First-principles data

NaErP2S6 [P-1] | r2SCAN meta-GGA | ⟨q_Bader⟩(Na) 0.89 e | ⟨q_Bader⟩(Er) 2.00 e | ⟨q_Bader⟩(P) 1.38 e | ⟨q_Bader⟩(S) -0.94 e
TmMo₆Se₈ (thulium molybdenum selenide) [R3̄] | r2SCAN meta-GGA | enthalpy of formation -0.82 eV per atom